Computed values

Within r2SCAN, BaC2 (space group P6/mmm) (remark: doubtful) is found to have a volume of 12 Å³/atom. Within GFN1-xTB (tight binding), Ti₄C₃N (space group Pm-3m) (ε_[001] = +1.5%, uniaxial) (remark: without LO-TO splitting) is found to have a highest zone-center phonon of 545 cm-1. Within PBE+U, LiFeSnO₄ (space group C2) (at the lattice parameters of LiFeTiO₄) is found to have a largest spin moment on one atom of 4.072 μB. Within r2SCAN+rVV10, Ge₂Ga₂O₅ (space group P-3m1) is found to have a lattice constant a of 3.064 Å, a lattice constant c of 12.76 Å, a density of 5.838 g/cm³ and a mean distance to the nearest neighbour of 2.110 Å.